{"formula": "CoLi3Na3F8", "sg": "C2/m", "xc": "r2SCAN+U shifted to the HSE06 gap", "direct-transition absorption onset at α = 1 × 10⁴ cm⁻¹ [eV]": 7.08, "calculated E_onset − Eg [eV]": 2.11, "direct-transition absorption onset at α = 10 × 10⁴ cm⁻¹ [eV]": 9.01, "absorption coefficient at 589 nm from direct transitions [per μm]": 0.00, "theoretical maximum power conversion efficiency of a 0.5 μm thick solar cell from direct absorption [%]": 0.0}
{"formula": "AuAsTeO6", "sg": "P-31c", "xc": "r²SCAN", "cell volume per atom [Å^3/atom]": 13.1}
{"formula": "Cr2Pt6B", "sg": "Fm-3m", "xc": "r²SCAN", "cell volume per atom [Å^3/atom]": 14.5}
{"formula": "potassium lutetium double phosphate", "sg": "P-3", "xc": "r²SCAN", "distance to the convex hull [meV per atom]": 0.0, "crystal binding energy relative to isolated atoms [eV atom⁻¹]": 5.40, "crystallographic density Dx [g/cc]": 3.90}